Computed values

According to LAK on r2SCAN geometries, an O atom (bonded to 1 In and 3 Zn; 3.56 Å from the defect) at interstitial H (charge -1; as a hydroxyl; nearest metals Ga at 2.4 Å, Zn at 2.5 Å, Ga at 2.5 Å, Zn at 2.7 Å and Zn at 2.8 Å) in InGaZnO4 quenched into the amorphous state at 3 K ps⁻¹ (remark: such values missed their lab check; a learned potential made the glass; it may ionize in a larger cell; metals trap two of the electrons, and in HSE06 such forms are almost never as stable as charge +1; includes a lasting rearrangement of the glass) has a C_Q (e²qQ/h) of ¹⁷O of 2.50 MHz.